r2SCAN meta-GGA gives ScBa2O3F (space group I4mm) a peak electromechanical coupling k² of the shear thickness mode of 3.4 %, a largest thin-film piezoelectric coefficient e31,f of 0.55 C/m² and a maximum energy harvesting figure of merit of 2.5 GPa.
r2SCAN meta-GGA gives PtSrSbO6 (space group P312) (temp. 600 K) a frequency at which the normalised accumulated lattice thermal conductivity for 100 nm crystallites reaches 50% of 65 1/cm and a frequency at which the normalised accumulated lattice thermal conductivity for 100 nm crystallites reaches 90% of 167 1/cm.